First-principles data

In the lab, GaAs (F-43m) shows a band gap of 1.43 eV (bulk).
Task: estimate the HSE06 hybrid DFT result for zinc-blende GaAs (space group F-43m).
Answer: calculated E_gap 1.36 eV

Task: estimate the r2SCAN meta-GGA result for IrCu₃Sr₄O₁₂ (space group Im3̄m).
Answer: E_form -1.65 eV per atom